r²SCAN run on Ir2Ag3PtNi2Al8 [#38] finished: formation energy = -0.53 eV/atom
r2SCAN+SOC run on Y6Ga2Al [#189], Al(Y) (q = 0) (11-fold site), 27-atom cell finished: N(E) within ~0.4 eV of EF = 0.975 states/eV per atom
optPBE-vdW run on wolframite-type MgWO4, Mn(Mg), 1 in 4 (remark: doubtful: differences from other cells or methods may come from unequal k-meshes, smearings or other settings) finished: largest local spin magnetic moment μ_spin = 4.331 μ_B
PBEsol+DMFT run on InPd4Sb3 [#44] finished: largest persistent d-electron local moment in the paramagnet = 0.019 μ_B, largest equal-time local magnetic moment of any d shell = 0.724 μ_B, mass enhancement factor = 1.014
r²SCAN run on SrAg2Zn [#160] finished: unit-cell parameter a = 4.581 Å, lattice parameter c = 16.09 Å, crystallographic density Dx = 6.281 g/cm^3, mean nearest-neighbour distance = 2.822 Å, separation of the closest pair of atoms = 2.653 Å
PBEsol+D3(BJ) run on Cu4Zn2Sn2SeS7 [#8], middle pair finished: computed energy separation between the highest filled and lowest empty states = 0.228 eV
PBEsol run on WRu6Al5 [#65] finished: Debye temperature (elastic) = 502.9 K
GAM run on LiCoPO4 [#15], Co(Li) (q = 0), 42-atom cell, from the pure elements (remark: doubtful: it includes the strain energy of another functional's geometry) finished: energy of formation = 3.70 eV
PBEsol run on RhNi4Cu4 [I4/mmm], (001) surface, 7.0 Å film finished: workfunction = 4.93 eV
SCAN+rVV10 run on Cd2Mg3ZnO6 [#8] finished: hole effective mass (harmonic mean over directions) = 1.000 mₑ
PBEsol run on InSbS [#8], 2D sheet, 1 layer (remark: doubtful) finished: E_vac − E_VBM = 6.32 eV
HSE06 run on Ca2ZnNAs [#11], (010) facet, 3.8 Å film finished: γ_surf = 0.86 J/m2
PBEsol run on MoCoNi2Si5 [#44], (100) facet, 3.8 Å film finished: N(E) within ~0.2 eV of EF = 0.765 states/eV per atom
r²SCAN run on HfPtGa [#190], In(Ga), 1 in 12 finished: unit-cell parameter a = 7.158 Å, lattice parameter c = 7.047 Å, average distance from the dopant site to its 4 nearest neighbors = 2.725 Å, ΔV_atom/V_atom = 0.926 %
HSE06 run on Sc2Ni6Si [C2/m] (remark: doubtful: it includes the strain energy of another functional's geometry) finished: formation energy = -0.51 eV/atom
r²SCAN run on Ta2Mn [#139], (001) facet, 14.5 Å film finished: γ_surf = 3.35 J/m2